Computed values

1. adsorbate-free α-Al2O3(0001), band of the rock of CH3 bonded to N (the 3rd highest in wavenumber of 3 such; 2 modes per cell) at the reacting site after the step SiMe3(NMe2) → SiMe3* + NMe2*, 1.4 nm² supercell: r2SCAN+rVV10 (remark: such values missed their lab check in r2SCAN+rVV10; the product may have lower forms) harmonic vibrational frequency (intensity-weighted average) 1094 1/cm, harmonic freq. (deuterated, H → D) 840 1/cm
2. fluorinated hexagonal La2O3(0001), with 15.0 F per nm², band of the skeletal bend at La bonded to five F and three O (mixed with the antisymmetric La-O stretch of O bonded to three La; the higher in wavenumber of 2 such; one mode per cell), 1.2 nm² supercell: PBEsol (remark: such values missed their lab check in r2SCAN+rVV10; one of several forms of this termination) harmonic wavenumber 480 1/cm
3. gaseous MgBr(OH)⁻, doublet, anion of: bromo(hydroxo)magnesium: ωB97X-D3(BJ) harmonic frequency 1 of 6 (lowest to highest) 116 1/cm, harmonic frequency 2 of 6 (lowest to highest) 274 1/cm, harmonic frequency 3 of 6 (lowest to highest) 285 1/cm, harmonic frequency 4 of 6 (lowest to highest) 496 1/cm, harmonic frequency 5 of 6 (lowest to highest) 621 1/cm, harmonic frequency 6 of 6 (lowest to highest) 3917 1/cm
4. 4H-SiC, substitutional P impurity at the Si site adjacent to a native C interstitial, 4H polytype, charge 0, Cs symmetry, local vibrational mode: the 3rd highest of 4, mostly of atoms other than the defect's C and P, in a phonon gap: HSE06 at r2SCAN's lattice (remark: its lab check passed, but had no case like this) harmonic wavenumber 726 1/cm
5. gaseous GaO(OH)⁺, doublet, cation of: hydroxooxogallium: ωB97X-D3(BJ) harmonic frequency 1 of 6 (lowest to highest) 172 1/cm, harmonic frequency 2 of 6 (lowest to highest) 180 1/cm, harmonic frequency 3 of 6 (lowest to highest) 701 1/cm, harmonic frequency 4 of 6 (lowest to highest) 792 1/cm, harmonic frequency 5 of 6 (lowest to highest) 917 1/cm, harmonic frequency 6 of 6 (lowest to highest) 3807 1/cm
6. beta-Si3N4 in P6_3/m, substitutional C impurity at the Si site adjacent to a N vacancy, charge +1, Cs symmetry, local vibrational mode: the highest of 2, mainly a stretch of N-C: PBEsol at r2SCAN's lattice harmonic wavenumber 1294 1/cm
7. gaseous ClO2⁺, singlet, cation of: chlorine dioxide: ωB97X-D3(BJ) harmonic frequency 1 of 3 (lowest to highest) 550 1/cm, harmonic frequency 2 of 3 (lowest to highest) 1219 1/cm, harmonic frequency 3 of 3 (lowest to highest) 1483 1/cm
8. α-cristobalite SiO2(101) with 4.9 single silanols per nm², band of the O-H stretch of hydrogen-bonded OH bonded to Si (the higher in wavenumber of 2 such; one mode per cell) at the reacting site after the step O-SiH3* + H2O → O-SiH2(OH)* + H2 (earlier: SiH3(NiPr2) binds at O-H and loses NiPr2 as HNiPr2), 1.6 nm² cell: rev-vdW-DF2 (remark: such values missed their lab check in r2SCAN+rVV10; the product may have lower forms) harmonic wavenumber 3478 1/cm
9. gaseous AlFBr2, name: dibromofluoroaluminium: ωB97X-D3(BJ) harmonic frequency 1 of 6 (lowest to highest) 103 1/cm, harmonic frequency 2 of 6 (lowest to highest) 175 1/cm, harmonic frequency 3 of 6 (lowest to highest) 215 1/cm, harmonic frequency 4 of 6 (lowest to highest) 321 1/cm, harmonic frequency 5 of 6 (lowest to highest) 541 1/cm, harmonic frequency 6 of 6 (lowest to highest) 879 1/cm
10. diamond cubic Si in Fd-3m, B on Si's site next to Pt on Si's site, charge -1, Cs symmetry, local vibrational mode: the highest of 3, mainly a stretch of Si-B: PBEsol at r2SCAN's lattice harmonic vibrational frequency (64-site supercell, single k-point) 710 1/cm
11. monoclinic ZrO2 in P2_1/c, substitutional Cl impurity at the O site adjacent to a substitutional N impurity at the O site, charge +3, at a 3-fold site of O, C1 symmetry, local vibrational mode: the only one, mainly a stretch of O-N: RPBE at r2SCAN's lattice (remark: its lab check passed, but had no case like this) harmonic wavenumber 992 1/cm
12. otherwise H-saturated Ge(110) surface, band of the Si-C stretch of CH3 bonded to Si (mixed with the wag of SiH2 bonded to C and Ge; one mode per cell) at the reacting site after the step SiH3CH3(g) → SiH2CH3* + H* (at two bonded surface atoms (bare Ge and bare Ge)), 1.4 nm² supercell: PBEsol (remark: the product may have lower forms) harmonic wavenumber 690 1/cm
13. gaseous InOI⁺, doublet, rearranged, cation of: iodooxoindium: ωB97X-D3(BJ) harmonic frequency 1 of 3 (lowest to highest) 28 1/cm, harmonic frequency 2 of 3 (lowest to highest) 124 1/cm, harmonic frequency 3 of 3 (lowest to highest) 821 1/cm
14. gaseous OsF2⁻, quartet, anion of: osmium difluoride: ωB97X-D3(BJ) harmonic frequency 1 of 4 (lowest to highest) 164 1/cm, harmonic frequency 2 of 4 (lowest to highest) 165 1/cm, harmonic frequency 3 of 4 (lowest to highest) 562 1/cm, harmonic frequency 4 of 4 (lowest to highest) 575 1/cm
15. gaseous PbF3, name: lead trifluoride: ωB97X-D3(BJ) harmonic frequency 1 of 6 (lowest to highest) 110 1/cm, harmonic frequency 2 of 6 (lowest to highest) 117 1/cm, harmonic frequency 3 of 6 (lowest to highest) 127 1/cm, harmonic frequency 4 of 6 (lowest to highest) 531 1/cm, harmonic frequency 5 of 6 (lowest to highest) 535 1/cm, harmonic frequency 6 of 6 (lowest to highest) 536 1/cm
16. indium gallium zinc oxide (InGaZnO4) in P2/m, F in an interstitial position, Ga and Zn ordered in rows, charge -1, Cs symmetry, local vibrational mode: the 2nd highest of 3, mostly of atoms other than the defect's F: PBEsol at r2SCAN's lattice (remark: its lab check passed, but had no case like this) harmonic wavenumber 709 1/cm
17. gaseous CH2Br⁻, singlet, anion of: bromomethyl radical: ωB97X-D3(BJ) harmonic frequency 1 of 6 (lowest to highest) 409 1/cm, harmonic frequency 2 of 6 (lowest to highest) 1021 1/cm, harmonic frequency 3 of 6 (lowest to highest) 1029 1/cm, harmonic frequency 4 of 6 (lowest to highest) 1396 1/cm, harmonic frequency 5 of 6 (lowest to highest) 2929 1/cm, harmonic frequency 6 of 6 (lowest to highest) 2994 1/cm
18. H-saturated Si0.5Ge0.5(100)-(2×1) with one H per dimerized surface atom, band of the antisymmetric deformation of CH3 bonded to N (11 modes per cell) at the reacting site after the step Si-H* + Hf(NMe2)4 → Si-Hf(NMe2)3* + HNMe2, 1.2 nm² supercell: PBEsol (remark: one random arrangement of the alloy; the product may have lower forms) harmonic vibrational frequency (intensity-weighted average) 1412 1/cm
19. amorphous Si2N2O with 1.7 NH2, 3.4 OH and 3.4 NH per nm², band of the O-H stretch of hydrogen-bonded OH bonded to Si (mixed with the N-H stretch of hydrogen-bonded NH bonded to two Si; the lower in wavenumber of 2 such; one mode per cell), 1.2 nm² cell: PBEsol (remark: such values missed their lab check in r2SCAN+rVV10; one small patch, and a learned potential made the glass) harmonic wavenumber 3315 1/cm
20. hydroxylated m-HfO2(-111) with 2.3 terminal and 2.3 bridging OH groups per nm², band of the Si-C stretch of CH3 bonded to Si (mixed with the rock of CH3 bonded to Si; 2 modes per cell) at the reacting site after the step O-H* + SiMe2(NMe2)2 → O-SiMe2(NMe2)* + HNMe2, 1.3 nm² supercell: rev-vdW-DF2 (remark: such values missed their lab check in r2SCAN+rVV10; the product may have lower forms) harmonic vibrational frequency (intensity-weighted average) 666 1/cm
21. gaseous TeO2⁺, doublet, cation of: tellurium dioxide: ωB97X-D3(BJ) harmonic frequency 1 of 3 (lowest to highest) 223 1/cm, harmonic frequency 2 of 3 (lowest to highest) 686 1/cm, harmonic frequency 3 of 3 (lowest to highest) 996 1/cm
22. gaseous SbCl2Br⁺, doublet, cation of: bromodichloroantimony: ωB97X-D3(BJ) harmonic frequency 1 of 6 (lowest to highest) 93 1/cm, harmonic frequency 2 of 6 (lowest to highest) 110 1/cm, harmonic frequency 3 of 6 (lowest to highest) 128 1/cm, harmonic frequency 4 of 6 (lowest to highest) 289 1/cm, harmonic frequency 5 of 6 (lowest to highest) 424 1/cm, harmonic frequency 6 of 6 (lowest to highest) 436 1/cm
23. bixbyite In2O3 in Ia-3, C on O's site next to interstitial H, charge -1, C1 symmetry, local vibrational mode: the highest of 4, mainly a stretch of C-H: RPBE at r2SCAN's lattice harmonic wavenumber 2999 1/cm
24. hafnium zirconium oxide (HfZrO4) in Pc, substitutional Ti impurity at the Hf site adjacent to H in an interstitial position, polar orthorhombic phase, Hf and Zr in alternate (001) planes, charge +1, C1 symmetry, local vibrational mode: the highest of 2, mainly a stretch of O-H: r2SCAN harmonic wavenumber 3624 1/cm, harmonic wavenumber with deuterium substituted for the hydrogen atom of the defect 2635 1/cm, harmonic LVM frequency with one ¹⁶O located 0.97 Å from the defect H replaced by ¹⁸O 3612 1/cm
25. gaseous HfH2⁺, doublet, cation of: hafnium dihydride: ωB97X-D3(BJ) harmonic frequency 1 of 3 (lowest to highest) 582 1/cm, harmonic frequency 2 of 3 (lowest to highest) 1893 1/cm, harmonic frequency 3 of 3 (lowest to highest) 1907 1/cm
26. gaseous CHBr⁺, doublet, cation of: bromomethylene: ωB97X-D3(BJ) harmonic frequency 1 of 3 (lowest to highest) 835 1/cm, harmonic frequency 2 of 3 (lowest to highest) 985 1/cm, harmonic frequency 3 of 3 (lowest to highest) 3135 1/cm
27. wurtzite GaN in P63mc, Ge on Ga's site next to Li on Ga's site, charge -1, Cs symmetry, local vibrational mode: the 2nd highest of 8, mostly of atoms other than the defect's Li: r2SCAN (remark: may lie within the host's longitudinal optical band) harmonic wavenumber 757 1/cm
28. gaseous W(O)H⁺, triplet, cation of: hydridooxotungsten: ωB97X-D3(BJ) harmonic frequency 1 of 3 (lowest to highest) 680 1/cm, harmonic frequency 2 of 3 (lowest to highest) 1174 1/cm, harmonic frequency 3 of 3 (lowest to highest) 2113 1/cm
29. 2H-MoS2 in P6_3/mmc, substitutional N impurity at the S site adjacent to a substitutional Nb impurity at the Mo site, 2H polytype, at the measured lattice, charge 0, Cs symmetry, local vibrational mode: the 2nd highest of 4: HSE06 harmonic wavenumber 592 1/cm